With vdW-DF2, we obtain for GaAl3Sb4 [P3m1, #156] a theoretical maximum gap around the Fermi energy of 0.354 eV and a theoretical E_LUMO − E_HOMO of 0.354 eV. In experiments on undoped Cu2ZnGeS4 (stannite, I-42m), the band gap is 2.25 eV (300 K, direct). Calculations on Se(Cu) in stannite Cu2ZnGeS4 (sublattice concentration 1/8) with HSE06 hybrid DFT (remark: doubtful: a missing or small moment may come from starting with too little spin, or none) yield a theoretical maximum gap around the Fermi energy of 0.886 eV, a theoretical E_LUMO − E_HOMO of 0.000 eV, a total spin moment m_s of the cell of 0.000 μB and a maximum local spin moment of 0.000 μB. Calculations on rhombohedral KNbO3 [R3m, #160] with HSE06 hybrid DFT yield a theoretical maximum gap around the Fermi energy of 3.499 eV and a theoretical E_LUMO − E_HOMO of 3.499 eV. Calculations on a neutral S interstitial in Cu2CdGeS2Te2 [Fmm2] (32-atom cell) with r2SCAN meta-GGA yield a theoretical maximum gap around the Fermi energy of 0.314 eV and a theoretical E_LUMO − E_HOMO of 0.314 eV.